Simulation summary

| crystal | case | functional | remark | formation energy of the added H, relative to H2 at 0 K, uncorrected [eV] |
|---|---|---|---|---|
| short-circuited Pt(111)/wurtzite Al0.67Sc0.33N(0001)/Pt(111) capacitor | 8 cation planes thick, ordered alloy with zigzag chains of the rarer cation, fcc Pt strained to fit the film, abrupt single-domain model, polarized from bottom to top, with one added H atom in the layer of cation plane 3 from the bottom, one per 55 Å², neutral cell | spin-polarized r2SCAN+rVV10 on geometries relaxed without spin | not checked against measurements | 0.46 |